{"compound": "CdAg4", "space_group": "Immm", "method": "PET-MAD-S 1.6 (machine-learned potential)", "lowest optical phonon at the zone centre (negative if imaginary) [cm⁻¹]": 56.06}
{"compound": "BSiPN4", "space_group": "R3", "system": "under biaxial strain of +4.5% in the (10-10) plane", "method": "PBEsol+D3", "volume [Å³ per atom]": 12.8}
{"compound": "Ti2ZrC", "space_group": "P63/mmc", "method": "HSE06 hybrid DFT", "volume [Å³ per atom]": 15.5}
{"compound": "MgLu2RhO6", "space_group": "R-3", "method": "PBEsol+SOC", "density of states within about 0.2 eV of the Fermi level [states/eV per atom]": 0.535, "largest spin moment on one atom [μB]": 0.399, "largest orbital moment on one atom, in size [μB]": 0.102}